Compound; Symmetry; Theory; Remark; Result
Hf₂La₂O₅Te₂; I4/mmm; r2SCAN+rVV10; -; "electrons per atom (filled shells, La 5d) 1.6; band centre from the valence band top (filled shells, La 5d) -3.51 eV; electrons per atom (filled shells, La 4f) 0.2; band centre from the valence band top (filled shells, La 4f) -2.41 eV; electrons per atom (filled shells, Hf 5d) 1.7; band centre from the valence band top (filled shells, Hf 5d) -5.53 eV"
BaSrMgWO6; F-43m; r²SCAN; -; "nearest neighbours (W–O) 1.92 Å; nearest neighbours (Mg–O) 2.09 Å; nearest neighbours (Ba–O) 2.84 Å; nearest neighbours (Sr–O) 2.84 Å"
CGa₂Mo₂; P6₃/mmc; r²SCAN; -; "interband ε2 (3 eV) 20; interband ε2 (5 eV) 14"
Al₅IrSc; P4/mmm; r²SCAN; -; "shear modulus 74.1 GPa; Young's modulus 183 GPa; Poisson ratio 0.23; density 5.19 g/cm³; hydrostatic bulk modulus 114 GPa; universal anisotropy index 0.27"
Ge₄Ir₃RuY₂; P4̄m2; r²SCAN; -; "nearest neighbours (Ir–Ge) 2.42 Å; nearest neighbours (Ru–Ge) 2.46 Å; nearest neighbours (Y–Ge) 3.24 Å"
C₁₁H₁₈CdO₁₀; P1̄; r2SCAN+rVV10; -; "electrons per atom (filled shells, Cd 4d) 10; band centre from the valence band top (filled shells, Cd 4d) -6.83 eV; electrons per atom (filled shells, H 1s) 0.5; band centre from the valence band top (filled shells, H 1s) -6.31 eV; electrons per atom (filled shells, C 2p) 2.5; band centre from the valence band top (filled shells, C 2p) -5.30 eV"
BaSrBiO4; I4mm; r²SCAN; -; "interband ε2 (0.5 eV) 0.00; interband ε2 (0.75 eV) 0.00; interband ε2 (1 eV) 0.00; interband ε2 (1.25 eV) 0.00; interband ε2 (1.5 eV) 0.00; interband ε2 (2 eV) 0.00"
CaPd₂Sb; R3̄m; r²SCAN; -; "unscreened plasma energy of free electrons 5.16 eV; least unscreened plasma energy over polarisations 2.69 eV; lowest plasmon 10.96 eV; plasmonic quality −ε1/ε2 at 633 nm 0.66; sunlight absorbed by an opaque piece 45 %; daylight through a 10 nm film 50 %"
InNa₃O₆Sc₂; C2/m; r²SCAN; -; "electron mass (along b) 0.46 m_e; electron mass (along a) 0.46 m_e; electron mass (normal to the ab plane) 0.61 m_e"
GaLaOSe₂; Pca2₁; r²SCAN; -; "electrons per atom (filled shells, La 5d) 1.3; band centre from the valence band top (filled shells, La 5d) -2.68 eV; electrons per atom (filled shells, La 4f) 0.2; band centre from the valence band top (filled shells, La 4f) -1.88 eV; electrons per atom (filled shells, Ga 4s) 1.0; band centre from the valence band top (filled shells, Ga 4s) -7.21 eV"
CaN₂OW; P1; r2SCAN shifted to the HSE06 gap; -; "refractive index at long wavelengths 2.91; electronic permittivity 8.47; refractive index at 589 nm 3.50; birefringence at long wavelengths 0.239; birefringence at 589 nm 0.731; onset of direct absorption at 1 per μm 1.84 eV"
MgPtSr₂; Cmcm; r²SCAN; -; "field gradient Vzz (Sr) 4.15 ×10²¹ V/m²; field gradient's asymmetry (Sr) 0.09; quadrupole coupling size (Sr) 30.6 MHz; highest NQR line (Sr) 5.10 MHz; field gradient Vzz (Mg) 1.07 ×10²¹ V/m²; field gradient's asymmetry (Mg) 0.88"
Ca₄MgPt; F4̄3m; r²SCAN; -; "states at the Fermi level per eV per atom of its element (Ca 3d) 0.55; states at the Fermi level per eV per atom of its element (Pt 5d) 0.093"
CoCs₃I₅; Pnma; r2SCAN+U+rVV10; -; magnetic moment 0.00 μB per atom
CsNdTe₂; R3̄m; HSE; 4f levels left out; theoretical band gap 1.88 eV
Bi₇Sm₃; Immm; r2SCAN+rVV10; -; volume 31.0 Å³ per atom
MnO₃Zr; R3̄; HSE; -; sizes of the largest moments within atomic spheres (Mn) 4.24 μB
Ag₄Ba₂Sb₃Sn; P4̄m2; r2SCAN+rVV10; -; "field gradient Vzz (Ba) 3.45 ×10²¹ V/m²; field gradient's asymmetry (Ba) 0.41; quadrupole coupling size (Ba) 19.7 MHz; highest NQR line (Ba) 10.1 MHz; field gradient Vzz (Sn) -26.9 ×10²¹ V/m²; field gradient's asymmetry (Sn) 0.00"
stenonite (AlCF₅O₃Sr₂); -; r²SCAN; -; "elastic constant (C11) 117 GPa; elastic constant (C12) 61.0 GPa; elastic constant (C13) 45.3 GPa; elastic constant (C22) 89.4 GPa; elastic constant (C23) 22.7 GPa; elastic constant (C33) 163 GPa"
fluorcaphite (Ca₄FO₁₂P₃Sr); -; r²SCAN; -; "field gradient Vzz (Sr) -3.57 ×10²¹ V/m²; field gradient's asymmetry (Sr) 0.00; quadrupole coupling size (Sr) 26.4 MHz; highest NQR line (Sr) 4.39 MHz; field gradient Vzz (P) 0.32 ×10²¹ V/m²; field gradient's asymmetry (P) 0.23"
BrNdS; P2₁/c; r2SCAN+rVV10 shifted to the HSE06 gap; -; "refractive index at 589 nm (nearly perpendicular to the bc plane) 2.24; refractive index at 589 nm (at 4° from c) 2.37; refractive index at 589 nm (along b) 2.40"
ruthenium monoboride (RuB); Immm; r²SCAN; -; "permittivity at 633 nm (ε1) 5.8; permittivity at 633 nm (ε2) 7.5"
C6H6BrN5; P21; r2SCAN+rVV10; -; "field gradient Vzz (Br) -7.40 ×10²¹ V/m²; field gradient's asymmetry (Br) 0.23; quadrupole coupling size (Br) 55.2 MHz; highest NQR line (Br) 27.8 MHz"
CoCsHoSe₃; Cmcm; r2SCAN+rVV10; -; "electron mass (along c) 1.4 m_e; electron mass (along a) 3.4 m_e"
sulfospurrite (calcium silicosulfate); -; r2SCAN shifted to the HSE06 gap; -; "onset of direct absorption at 1 per μm 7.02 eV; theoretical onset above band gap 0.82 eV; onset of direct absorption at 10 per μm 8.00 eV; direct absorption at 589 nm 0.00 per μm; efficiency of an ideal solar cell 0.5 μm thick by direct absorption 0.0 %"
Ba₃Fe₂MgO₉; P3̄m1; r2SCAN+U; -; site moments (Fe) 2.98 μB
CsF₆FeSc; C2; r2SCAN+U; -; "nearest neighbours (Sc–F) 2.01 Å; nearest neighbours (Fe–F) 2.07 Å; nearest neighbours (Cs–F) 3.00 Å"
Cl₂HgIRb; Pmmn; r2SCAN+rVV10 shifted to the HSE06 gap; -; "refractive index at long wavelengths 1.94; electronic permittivity 3.75; refractive index at 589 nm 2.01; birefringence at long wavelengths 0.326; birefringence at 589 nm 0.390; Abbe number 18"
Ba₄O₁₅Sn₅Sr; R3̄m; r²SCAN; -; "shear modulus 102 GPa; Young's modulus 253 GPa; Poisson ratio 0.24; density 7.00 g/cm³; hydrostatic bulk modulus 160 GPa; universal anisotropy index 0.00"
Ca₄CuGa; I422; r²SCAN; -; "elastic constant (C11) 50.7 GPa; elastic constant (C12) 26.7 GPa; elastic constant (C13) 17.9 GPa; elastic constant (C33) 50.6 GPa; elastic constant (C44) 12.7 GPa; elastic constant (C66) 13.4 GPa"
CsSnICl2; P21/m; r2SCAN+rVV10; -; "electrons per atom (filled shells, Cs 5p) 6.0; band centre from the valence band top (filled shells, Cs 5p) -7.25 eV; electrons per atom (filled shells, Sn 5s) 1.8; band centre from the valence band top (filled shells, Sn 5s) -5.00 eV; electrons per atom (filled shells, Sn 5p) 1.6; electrons per atom (filled shells, I 5p) 5.4"
Mn₃Ni₂O₈; Pmn2₁; r2SCAN+U shifted to the HSE06 gap; -; "refractive index at long wavelengths 2.46; electronic permittivity 6.03; refractive index at 589 nm 2.61; birefringence at long wavelengths 0.161; birefringence at 589 nm 0.191; Abbe number 11"